First-principles data

| Crystal | Space group | System | Functional | Result |
|---|---|---|---|---|
| Cd7S5Se2 | R3m | - | PBEsol | unit-cell edge length a 4.168 Å; cell length c 71.56 Å; theoretical density 5.113 g/cm^3; ⟨d_NN⟩ 2.541 Å |
| Ta2AlCo5 | C222 | +2.4% strain applied along the [100] axis | r2SCAN | unit-cell edge length a 5.276 Å; b 7.419 Å; cell length c 5.223 Å; theoretical density 11.11 g/cm^3; ⟨d_NN⟩ 2.525 Å; shortest Al nearest-neighbour distance 2.537 Å |
| ZrTi2Se6 | R-3 | +1.5% biaxial strain parallel to (0001) | r2SCAN+D3(BJ) | unit-cell edge length a 6.377 Å; cell length c 18.07 Å; theoretical density 5.172 g/cm^3; ⟨d_NN⟩ 2.584 Å; shortest Se nearest-neighbour distance 2.573 Å; largest Se–ligand distance in the first coordination shell 2.676 Å |
| MgZrZn2 | Amm2 | - | PBEsol | unit-cell edge length a 4.269 Å; b 3.032 Å; cell length c 10.86 Å; theoretical density 5.816 g/cm^3; ⟨d_NN⟩ 2.702 Å |
| WSTe | R3m | at 0.5 GPa | rev-vdW-DF2 | unit-cell edge length a 3.346 Å; cell length c 19.64 Å; theoretical density 8.983 g/cm^3; ⟨d_NN⟩ 2.533 Å; shortest S nearest-neighbour distance 2.437 Å; largest S–ligand distance in the first coordination shell 2.437 Å |
| Ga3AlN4 | I-42m | - | r2SCAN | unit-cell edge length a 4.472 Å; cell length c 8.936 Å; theoretical density 5.430 g/cm^3; ⟨d_NN⟩ 1.912 Å; shortest N nearest-neighbour distance 1.887 Å; largest N–ligand distance in the first coordination shell 1.956 Å |
| TiAuZnAl | Pmmm | - | r2SCAN | unit-cell edge length a 3.878 Å; b 4.006 Å; cell length c 4.012 Å; theoretical density 8.983 g/cm^3; ⟨d_NN⟩ 2.788 Å |
| Hf3PtSe8 | P-3m1 | - | r2SCAN+D3(BJ) | unit-cell edge length a 3.737 Å; cell length c 24.11 Å; theoretical density 7.756 g/cm^3; ⟨d_NN⟩ 2.627 Å; shortest Pt nearest-neighbour distance 2.515 Å; largest Pt–ligand distance in the first coordination shell 2.515 Å |
| CsAuTeSe2 | C2/c | - | r2SCAN | unit-cell edge length a 6.871 Å; b 13.52 Å; cell length c 7.928 Å; theoretical density 5.777 g/cm^3; ⟨d_NN⟩ 2.695 Å; lattice angle β of the conventional cell 106.2 ° |
| AuCu4Sn | F-43m | - | PBEsol | unit-cell edge length a 6.938 Å; theoretical density 11.33 g/cm^3; ⟨d_NN⟩ 2.591 Å |
| Sr3Ca3CoCu2Al3 | Cm | 1 GPa | r2SCAN | unit-cell edge length a 7.399 Å; b 12.75 Å; cell length c 7.927 Å; theoretical density 3.031 g/cm^3; ⟨d_NN⟩ 2.783 Å; shortest Sr nearest-neighbour distance 3.234 Å |
| MgTiIrIn | F-43m | - | PBEsol | unit-cell edge length a 6.387 Å; theoretical density 9.666 g/cm^3; ⟨d_NN⟩ 2.766 Å |
| MgZnSeS | P1 | +2.4% biaxial strain in the (001) plane | r2SCAN | unit-cell edge length a 3.940 Å; b 6.382 Å; cell length c 7.463 Å; theoretical density 3.650 g/cm^3; ⟨d_NN⟩ 2.421 Å; shortest S nearest-neighbour distance 2.322 Å |
| MgCd2S3 | P-3m1 | +3% biaxial strain in the (0001) plane | r2SCAN | unit-cell edge length a 3.914 Å; cell length c 9.115 Å; theoretical density 4.741 g/cm^3; ⟨d_NN⟩ 2.709 Å; shortest Mg nearest-neighbour distance 2.676 Å; largest Mg–ligand distance in the first coordination shell 2.676 Å |
| Al5As4Sb | I-4 | +1.6% strain applied along the [001] axis | r2SCAN | unit-cell edge length a 9.084 Å; cell length c 5.870 Å; theoretical density 3.815 g/cm^3; ⟨d_NN⟩ 2.484 Å; shortest As nearest-neighbour distance 2.465 Å; largest As–ligand distance in the first coordination shell 2.479 Å |
| La4O | Pm-3m | - | r2SCAN | unit-cell edge length a 5.199 Å; theoretical density 6.755 g/cm^3; ⟨d_NN⟩ 2.815 Å; average distance from La to its 2 nearest neighbors 2.869 Å |